Computed values

GeNF [P$\bar{3}$m1], (0001) slab by r2SCAN+rVV10 → ionization energy (IE) calculated with a semilocal XC functional 10.80 eV, depth of the conduction band minimum below the vacuum level in semilocal DFT 10.08 eV
ZrCl$_{2}$ (zirconium dichloride) [P6$_{3}$/mmc], (0001) slab by r2SCAN+rVV10 → ionization energy (IE) calculated with a semilocal XC functional 4.08 eV, depth of the conduction band minimum below the vacuum level in semilocal DFT 3.14 eV
Cd$_{3}$GaS$_{4}$Cl [I$\bar{4}$], (0 0 1) slab by r2SCAN+rVV10 → ionization energy (IE) calculated with a semilocal XC functional 8.20 eV, depth of the conduction band minimum below the vacuum level in semilocal DFT 6.55 eV
InClF2(010) surface [No. 63] by r2SCAN+rVV10 → ionization energy (IE) calculated with a semilocal XC functional 8.60 eV, depth of the conduction band minimum below the vacuum level in semilocal DFT 4.87 eV
LiTlO2 [I41/amd], (100) surface, against: TiO2 by r2SCAN+rVV10 (remark: about 0.5 eV more on a face of like energy) → ionization energy (IE) calculated with a semilocal XC functional 5.31 eV, depth of the conduction band minimum below the vacuum level in semilocal DFT 4.69 eV
ScVO4 [C2/m], (001) surface, atoms: as cut by r2SCAN+rVV10 → ionization energy (IE) calculated with a semilocal XC functional 6.81 eV, depth of the conduction band minimum below the vacuum level in semilocal DFT 4.26 eV
ordered Ba$_{0.5}$Sr$_{0.5}$TeO$_{3}$ [P2$_{1}$], (0 0 1) slab by r2SCAN+rVV10 → ionization energy (IE) calculated with a semilocal XC functional 5.59 eV, depth of the conduction band minimum below the vacuum level in semilocal DFT 1.49 eV
ordered NdGa$_{0.5}$Al$_{0.5}$O$_{3}$ [P2$_{1}$/c], (0 1 0) slab, against: GaN by r²SCAN (remark: about 0.5 eV less on a face of like energy; 4f levels left out) → ionization energy (IE) calculated with a semilocal XC functional 6.93 eV, depth of the conduction band minimum below the vacuum level in semilocal DFT 1.72 eV
TiSb(PO4)3 [R-3], (0001) surface by r2SCAN+U+rVV10 (remark: about 1.1 eV more on a face of like energy) → ionization energy (IE) calculated with a semilocal XC functional 8.54 eV, depth of the conduction band minimum below the vacuum level in semilocal DFT 4.82 eV
copper indium aluminum fluoride CuIn$_{2}$Al$_{2}$F$_{15}$ [P$\bar{1}$], (1 1 $\bar{1}$) slab by r2SCAN+rVV10 (remark: a learned potential puts a cut that couldn't be used 0.09 J/m² lower) → ionization energy (IE) calculated with a semilocal XC functional 10.52 eV, depth of the conduction band minimum below the vacuum level in semilocal DFT 8.74 eV
Zn2AsI [Pna21], (010) surface, against: water by r2SCAN+rVV10 → ionization energy (IE) calculated with a semilocal XC functional 5.49 eV, depth of the conduction band minimum below the vacuum level in semilocal DFT 3.64 eV
yttrium indium selenide YInSe$_{2}$ [R$\bar{3}$m], (0001) slab by r2SCAN+rVV10 → ionization energy (IE) calculated with a semilocal XC functional 3.84 eV, depth of the conduction band minimum below the vacuum level in semilocal DFT 3.17 eV
LiBa$_{3}$TeF$_{5}$ [P4/nmm], (1 0 4) slab by r²SCAN → ionization energy (IE) calculated with a semilocal XC functional 4.06 eV, depth of the conduction band minimum below the vacuum level in semilocal DFT 0.91 eV
InSbO$_{3}$ [R$\bar{3}$], (0001) slab by r2SCAN+rVV10 → ionization energy (IE) calculated with a semilocal XC functional 5.73 eV, depth of the conduction band minimum below the vacuum level in semilocal DFT 2.42 eV
Y$_{2}$Zr$_{2}$O$_{7}$ (yttrium zirconate) [Ama2], (1 0 0) slab, against: InP by r²SCAN (remark: a learned potential puts a cut that couldn't be used 0.29 J/m² lower) → ionization energy (IE) calculated with a semilocal XC functional 5.82 eV, depth of the conduction band minimum below the vacuum level in semilocal DFT 1.59 eV
Li$_{2}$CaSiO$_{4}$ (lithium calcium silicate) [I$\bar{4}$2m], (1 0 0) slab by r2SCAN+rVV10 → ionization energy (IE) calculated with a semilocal XC functional 8.00 eV, depth of the conduction band minimum below the vacuum level in semilocal DFT 1.79 eV